Calculated properties

| compound | symmetry | case | method | remark | defect formation energy [eV] |
|---|---|---|---|---|---|
| rhombohedral ordered Sn₀.₇₅Ge₀.₂₅Te | R3m, no. 160 | Oᵢ⁰, 32-atom cell, from the pure elements | DFT (PBE) | - | -0.5 |
| rhombohedral ordered InP₀.₂₅As₀.₅Sb₀.₂₅ | R3m, no. 160 | P(Sb)⁰, 32-atom cell, from the pure elements | PET-MAD-S 1.6 (machine-learned potential) | - | -0.3 |
| trigonal nickel monosulfide | P-3m1, no. 164 | Nᵢ⁰, 36-atom cell, Ni-rich | DFT (PBE) | - | 2.3 |
| tetragonal BiAlNi₆ | P4/mmm, no. 123 | v(Bi)⁰, 32-atom cell, from the pure elements | DFT (PBEsol) | - | 2.3 |
| Ge7Si5 | P3m1 | neutral Ge vacancy (site 4 of 7), 48-atom cell, Ge-rich | DFT (PBEsol) | doubtful | 2.2 |
| hexagonal manganese diboride | P6/mmm, no. 191 | Mn(B)⁰, 24-atom cell, Mn-rich | DFT (PBEsol) | - | 2.8 |
| trigonal ordered InP₀.₅Sb₀.₅ | P3m1, no. 156 | P(In)⁰ (next to 1 P and 3 Sb), 36-atom cell, from the pure elements | DFT-LDA | - | 1.5 |
| rhombohedral ordered AlP₀.₇₅As₀.₂₅ | R3m, no. 160 | Asᵢ⁰, 48-atom cell, from the pure elements | PET-OMat-S (machine-learned potential) | - | 3.4 |
| cubic manganese monosulfide | Fm-3m, no. 225 | v(S)⁰, 32-atom cell, S-rich | PET-OMat-S (machine-learned potential) | - | 2.7 |
| rhombohedral PdRuSi₄ | R-3m, no. 166 | Pd(Ru)⁰, 24-atom cell, from the pure elements | PET-OMAD-S (machine-learned potential) | - | 0.1 |
| monoclinic ordered GeSe₀.₅Te₀.₅ | Cm, no. 8 | Te(Se)⁰ (site 2 of 3), 36-atom cell, from the pure elements | rSCAN | doubtful: it includes the strain energy of another functional's geometry | 0.3 |
| monoclinic Nb₂PdO₃S₃ | Cm, no. 8 | v(O)⁰ (site 2 of 3), 27-atom cell, from the pure elements | DFT-LDA | - | 3.7 |
| Ta2O5 | Cmmm | neutral O vacancy (site 1 of 3), 28-atom cell, O-rich | DFT (PBE) | - | 5.8 |
| Cr3Si | Pm-3n | neutral Si vacancy, 32-atom cell, Si-rich | MACE-MPA-0 (machine-learned potential) | - | 4.0 |
| IrCoNiAl3 | P4mm | neutral Ni vacancy, 24-atom cell, from the pure elements | DFT (r2SCAN) | doubtful: it includes the strain energy of another functional's geometry | 1.4 |
| monoclinic ordered In₀.₅Ga₀.₅AlO₃ | Cm, no. 8 | v(O)⁰ (next to 1 Al and 2 Ga), 30-atom cell, from the pure elements | PBEsol+D3(BJ) | doubtful: it includes the strain energy of another functional's geometry | 4.3 |
| Si5C4Ge | I-4 | neutral H interstitial, 40-atom cell, from the pure elements | DFT (PBE) | - | 1.7 |
| cubic ordered Sc₀.₂₅Al₀.₇₅N | Pm-3m, no. 221 | v(Al)⁰, 32-atom cell, from the pure elements | DFT (PBEsol) | - | 6.9 |
| GeIn₂Te₄ | - | v(Te)⁰ (6-fold site) in a sheet, 28-atom cell, from the pure elements | DFT-LDA | doubtful: it includes the strain energy of another functional's geometry | 1.3 |
| AlB2-type TiB2 | P6/mmm | neutral Ti vacancy, 24-atom cell, Ti-rich | DFT (r2SCAN) | - | 5.6 |
| monoclinic Sn₂Ge₅Si₅ | Pm, no. 6 | v(Ge)⁰ (site 3 of 5), 24-atom cell, from the pure elements | DFT (PBEsol) | doubtful | 2.3 |
| orthorhombic Al₂InN₃ | Cmc2₁, no. 36 | v(Al)⁰ (site 1 of 2), 24-atom cell, from the pure elements | PBE+D4 | doubtful: it includes the strain energy of another functional's geometry | 8.9 |
| tetragonal NbTa₂K₃O₉ | P4/mmm, no. 123 | Nb(Ta)⁰, 30-atom cell, from the pure elements | DFT (PBEsol) | - | 0.6 |
| trigonal ordered Mg₀.₂₅Zn₀.₇₅O | P3m1, no. 156 | Liᵢ⁰, 32-atom cell, from the pure elements | PBE+D3 | doubtful: it includes the strain energy of another functional's geometry | 0.1 |
| NaI | Fm-3m | neutral Na vacancy, 32-atom cell, Na-rich | MACE-MPA-0 (machine-learned potential) | - | 2.8 |
| Na2Cu4S3 | C2/m | neutral Cu-on-Na antisite (13-fold site), 36-atom cell, from the pure elements | vdW-DF-cx | doubtful: it includes the strain energy of another functional's geometry | 2.7 |
| trigonal ordered Mg₀.₂₅Cd₀.₂₅Zn₀.₅O | P3m1, no. 156 | v(Zn)⁰ (site 1 of 2), 32-atom cell, from the pure elements | DFT (PBEsol) | - | 5.6 |
| BaSrTi2O6 | Cm | neutral Ti vacancy (site 1 of 2), 30-atom cell, from the pure elements | DFT (r2SCAN) | doubtful: it includes the strain energy of another functional's geometry | 16.1 |
| MoSi2-type Ti2Zn | I4/mmm | neutral Ti vacancy, 27-atom cell, Zn-rich | DFT (PBEsol) | doubtful: it includes the strain energy of another functional's geometry | 2.2 |
| Li2BiSbO6 | R3 | neutral Li-on-Bi antisite, 40-atom cell, from the pure elements | DFT (PBEsol) | - | 5.3 |
| rhombohedral ordered YGa₀.₅In₀.₅N₂ | R-3m, no. 166 | v(In)⁰, 32-atom cell, from the pure elements | DFT (PBEsol) | doubtful | 5.5 |
| GaAlS3 | P-1 | neutral Li interstitial, 30-atom cell, from the pure elements | DFT (PBE) | doubtful: it includes the strain energy of another functional's geometry | -0.8 |